MnCoS2 (space group P-4m2, tetragonal), free-standing 2D crystal, 1 layer; PBEsol+DMFT; max. long-lived d moment (PM state) 0.790 Bohr magnetons; largest instantaneous d-shell magnetic moment 2.168 Bohr magnetons; quasiparticle mass renormalization 1.758
orthorhombic CuGeO3, iron substitutional on germanium (FeGe), 1 in 6; PBEsol+DMFT (remark: not the ground state); max. long-lived d moment (PM state) 4.383 Bohr magnetons; largest instantaneous d-shell magnetic moment 4.460 Bohr magnetons
Hf3V2Se10 (space group P-1), S substituting for Se (site 4 of 5), 1 in 20; PBEsol+DMFT; max. long-lived d moment (PM state) 1.344 Bohr magnetons; largest instantaneous d-shell magnetic moment 2.119 Bohr magnetons
CsCl-type IrAl, chromium substitutional on aluminum (CrAl), 1 in 16; PBEsol+DMFT; max. long-lived d moment (PM state) 3.718 Bohr magnetons; largest instantaneous d-shell magnetic moment 3.894 Bohr magnetons
Fe5Al2 (space group R-3m); PBEsol+DMFT; max. long-lived d moment (PM state) 2.281 Bohr magnetons; largest instantaneous d-shell magnetic moment 2.588 Bohr magnetons
Fe3Ge (space group Fm-3m, cubic), chromium substitutional on iron (CrFe) (next to 8 Fe), 1 in 24; PBEsol+DMFT; max. long-lived d moment (PM state) 2.403 Bohr magnetons; largest instantaneous d-shell magnetic moment 2.895 Bohr magnetons
Ti8CN4 (space group R-3m, rhombohedral), neutral interstitial argon atom (Ar_i), 26-atom cell; PBEsol+DMFT; max. long-lived d moment (PM state) 0.166 Bohr magnetons; largest instantaneous d-shell magnetic moment 1.579 Bohr magnetons
Co3InN (space group Pm-3m, cubic); PBEsol+DMFT; max. long-lived d moment (PM state) 0.556 Bohr magnetons; largest instantaneous d-shell magnetic moment 1.496 Bohr magnetons
CuZn2P2O8(001) surface (space group P-1, triclinic), 18.4 Å film; PBEsol+DMFT; max. long-lived d moment (PM state) 0.870 Bohr magnetons; largest instantaneous d-shell magnetic moment 0.942 Bohr magnetons
Ag4CoIr3Te8 (space group R-3m, rhombohedral); PBEsol+DMFT; max. long-lived d moment (PM state) 0.131 Bohr magnetons; largest instantaneous d-shell magnetic moment 1.313 Bohr magnetons
SnZnCrSe4 (space group Imma), In substituting for Sn, 1 in 4; PBEsol+DMFT; max. long-lived d moment (PM state) 3.569 Bohr magnetons; largest instantaneous d-shell magnetic moment 3.746 Bohr magnetons
FeCo3Ni3(11-20) surface (space group R3m, rhombohedral), 4.9 Å film; PBEsol+DMFT; max. long-lived d moment (PM state) 2.698 Bohr magnetons; largest instantaneous d-shell magnetic moment 2.871 Bohr magnetons